With r²SCAN+rVV10, we obtain for the reaction Si-C + H2S → Si-SH + H-C of one molecule with one Si-C bond in a-SiC:H (42 at.% H, Si₄₀C₄₄H₆₀) (at one 1.9 Å bond picked as typical, with the attacked Si bonded to 4 C, and the leaving C to 2 H and 2 Si at angles of 106°, 108° and 109° to the bond, in the product) (remark: the glass is a bond-switching model) a Si–C distance (attacked atom to leaving atom) of 3.66 angstrom, a d(Si–S) between the attacked atom and the S from the molecule of 2.16 angstrom, a r(S_mol···H_transferred) of 2.34 angstrom and a distance of the transferred hydrogen atom from the leaving carbon atom of 1.09 angstrom.